First-principles data

| crystal | case | theory | remark | mean length of the C-Cu bonds to the surface [Å] | mean length of the N-Cu bonds to the surface [Å] | mean Bader charge of a molecule's largest adsorbed fragment [e] | change in the cell's dipole moment from the uninhibited surface (positive if its positive end points outward) [e Å] |
|---|---|---|---|---|---|---|---|
| clean Cu(111) surface | inhibitor layer of trimethylamine (bound by NMe3 → C3H8N* + ½ H2), grafting density 0.7 molecules/nm², 1.48 nm² simulation cell | r2SCAN+rVV10 | this layer may not form | 2.18 | 2.07 | -0.23 | 0.61 |